Crystal & Case & Theory & Remark & Result \\
\hline
bare Ru(0001) & C atom (bonded to H and 2 C) of intact adsorbed Pt(MeCp)Me3, coverage 0.99 per nm² & r2SCAN+rVV10 & partly dissociated, with a bond stretched by over 18%; at best metastable, as a reacted form is lower & bond distance R(C–H) 1.08 Å; min. C-C bond distance 1.36 Å; longest C–C bond 1.47 Å; height h above the top non-H atom of the adsorbate-free slab 3.5 Å \\
zincblende CdTe & defect pair of tellurium-site phosphorus and a hydrogen interstitial defect, charge 0, C3v symmetry & r2SCAN meta-GGA & the structure may be metastable in r2SCAN & length of the H–P bond at the defect center in a supercell of 64 lattice sites with single-k-point sampling 1.426 Å; total spin magnetic moment 0 μB \\